Computed values

Calculations on gaseous WCp(CO)(NO)⁻ (anion of: carbonyl(cyclopentadienyl)(nitrosyl)tungsten) with ωB97M-V//ωB97X-D3(BJ) yield a ground-state spin multiplicity (2S + 1) of 2.
With r²SCAN+rVV10, we obtain for lutetium-doped Hf0.5Zr0.5O2 in the polar Pca2_1 phase, Lu on 18.8% of cation sites with compensating V_O on 4.69% of O sites (stress-free, one quasi-random Hf13Zr13Lu6O61 cell, single domain, axis 1 the long one and 3 along the polarization as counted from fluorite) (remark: not checked against measurements; the polar phase is strongly distorted) a C44 of 71 GPa, a C55 of 63 GPa and a C66 of 88 GPa.